Calculated properties

Q: What does r2SCAN meta-GGA give for CuBS₂ (I4̄2d, No. 122)?
A: The volumetric mass density is 4.09 g/cm³, the energy relative to competing phases is -16 meV per atom and the E_coh per atom is 4.44 eV atom⁻¹.

Task: estimate the r²SCAN+rVV10 result for PbC₄O₄ (I4/mcm, No. 140).
Answer: volumetric mass density 4.74 g/cm³, energy relative to competing phases 340 meV per atom and E_coh per atom 5.78 eV atom⁻¹